Computed values

transition-state theory on r²SCAN+rVV10 predicts that the reaction O-H* + HfCp(OMe)3 → O-Hf(C5H5)(OMe)2* + MeOH (HfCp(OMe)3 = (cyclopentadienyl)trimethoxohafnium) at a full inhibitor layer of (dimethylamino)trimethylsilane (bound by SiMe3(NMe2) + H* → SiC3H9* + C2H7N; 2.8 per nm²), less one molecule per cell, on a-SiO2 with an OH site density of 4.1 sites/nm² (at a gas pressure of 10 Pa, in a 1.45 nm² simulation cell) (remark: not checked against measurements; one patch of a glass that a learned potential made; the slab has a lower form; with estimated vibrations) has a log₁₀ of the net reaction rate per surface site (s⁻¹) at 150 °C, side reactions ignored of 2.6, a log₁₀ of the net reaction rate per surface site (s⁻¹) at 250 °C, side reactions ignored of 1.1 and a log₁₀ of the net reaction rate per surface site (s⁻¹) at 350 °C, side reactions ignored of 0.1.